Computed values

Q: What does r2SCAN+rVV10 give for C6H10N2Na2O10S2Zn [P21/c]?
A: The elastic constant (C44) is 17.4 GPa, the elastic constant (C55) is 17.0 GPa, the elastic constant (C66) is 13.3 GPa, the elastic constant (C15) is 3.6 GPa, the elastic constant (C25) is -0.7 GPa and the elastic constant (C35) is -1.8 GPa.

Q: What does DFT-r2SCAN give for ZrIr6Si4 [P-6m2]?
A: The calculated band gap with spin-orbit coupling is 0.00 eV.

Task: estimate the r2SCAN+U result for Zn2MnTa2O8 [C2/c].
Answer: elastic constant (C46) -0.4 GPa

Q: What does r2SCAN+rVV10 give for Cu2Br3F [C2/m]?
A: The nearest neighbours (Cu–F) is 2.04 Å and the nearest neighbours (Cu–Br) is 2.38 Å.

Q: What does DFT-r2SCAN give for La4N2BrCl [P-6m2]?
A: The unscreened plasma energy of free electrons is 2.06 eV, the least unscreened plasma energy over polarisations is 0.70 eV, the lowest plasmon is 2.51 eV, the width of clear window above plasmon is 0.00 eV, the plasmonic quality −ε1/ε2 at 633 nm is 0.88 and the sunlight absorbed by an opaque piece is 49 %.

Q: What does r2SCAN+rVV10 give for C13H13N3O3 [P-1]?
A: The nearest neighbours (C–H) is 1.08 Å, the nearest neighbours (O–N) is 1.24 Å, the nearest neighbours (C–N) is 1.33 Å, the nearest neighbours (C–C) is 1.35 Å and the nearest neighbours (C–O) is 1.35 Å.

Q: What does r2SCAN+rVV10 give for YSbTe [Pnma]?
A: The mean electron mass is 0.46 m_e.

Task: estimate the DFT-r2SCAN result for La2MgN2Cl2 [I4/mmm].
Answer: electron mass (in the ab plane) 2.2 m_e and electron mass (along c) 0.30 m_e

Task: estimate the r2SCAN+rVV10 result for RbTaTe3 [P63/mmc].
Answer: states at the Fermi level 0.39 per eV per atom

Q: What does r2SCAN+U+rVV10 give for C14H18N2Ni2O14 [P-1]?
A: The energy above hull is 135 meV/atom and the density is 2.07 g/cm³.

Q: What does DFT-r2SCAN give for NaCuZrSe2S [Cmcm]?
A: The mean electron mass is 0.61 m_e.

Q: What does DFT-r2SCAN give for YScAl4 [F-43m]?
A: The plasma frequency is 3.85 eV, the rms Fermi velocity is 4.36 ×10⁵ m/s and the resistivity times mean free path is 15.7 ×10⁻¹⁶ Ω m².